1. antipolar orthorhombic (Pbca) ZrO2 with Nb on 6.25% of the cation sites and N on 3.12% of the anion sites, stress-free, one quasi-random Zr30Nb2O62N2 cell: r2SCAN+rVV10 effective coordination number of niobium 6.2, average first-shell bond length of Nb 2.060 angstrom, effective coordination number of zirconium 6.8, average first-shell bond length of Zr 2.151 angstrom, effective coordination number of oxygen 3.4, average first-shell bond length of O 2.145 angstrom
2. P21/c monoclinic phase of ZrO2 with Sr dopants on 6.25% of cation sites and Nb co-dopants on 12.5%, stress-free, Zr26Nb4Sr2O64 SQS supercell, one configuration: r2SCAN+rVV10 effective coordination number of niobium 6.2, average first-shell bond length of Nb 2.031 angstrom, effective coordination number of zirconium 6.7, average first-shell bond length of Zr 2.142 angstrom, effective coordination number of strontium 6.8, average first-shell bond length of Sr 2.384 angstrom